Calculated properties

bare Si0.5Ge0.5(100), with buckled dimers (p(2×2)), C atom (in C2H5; bonded to 2 H and C, and to Si of the surface) of reacted ZnEt2 (split into C2H5Zn (on Ge) and C2H5 (on Si)), coverage 0.82 per nm²
functional: PBEsol ΔSCF on r²SCAN+rVV10 geometries
remark: not checked against measurements; one random arrangement of the alloy; other products may be lower
carbon 1s core-level binding energy shift relative to C with 2 H, C and Zn neighbours in gaseous diethylzinc: -0.72 eV

bare β-Si3N4(10-10), C atom (bonded to 2 C and N) of intact adsorbed aniline, coverage 0.76 per nm²
functional: PBEsol ΔSCF on r²SCAN+rVV10 geometries
remark: not checked against measurements; at best metastable, as a reacted form is lower; a bond of the surface opens; less sure, as electrons probably drifted into a level that the hole pulls down
shift in carbon 1s binding energy from that of carbon bonded to nitrogen and 2 carbon atoms in aniline vapour: 1.51 eV

bare C54-TiSi2(001), C atom (bonded to 3 H and F) of intact adsorbed CH3F, coverage 0.64 per nm²
functional: RPBE ΔSCF on r²SCAN+rVV10 geometries
remark: not checked against measurements; the thin slab distorts; the surface is metastable, as it has a lower form
ΔBE(C 1s) vs. C bonded to 3 H and F in CH3F(g) (adsorbate-free surface work function added): -2.47 eV

amorphous HfO2 surface at a coverage of 6.7 OH per nm², C atom (in a molecule with no bond to the surface; bonded to O and Mo; one of 6 alike) of intact adsorbed Mo(CO)6, coverage 0.84 × 10¹⁴ cm⁻²
functional: r²SCAN ΔSCF on r²SCAN+rVV10 geometries
remark: not checked against measurements; one small patch, and a learned potential made the glass; less sure, as electrons probably drifted into a level that the hole pulls down
C 1s CLS relative to the C bonded to O and Mo in gas-phase molybdenum hexacarbonyl: -0.84 eV
final-state (screening) part of the C 1s shift (relative to C bonded to O and Mo in gaseous hexacarbonylmolybdenum): -0.88 eV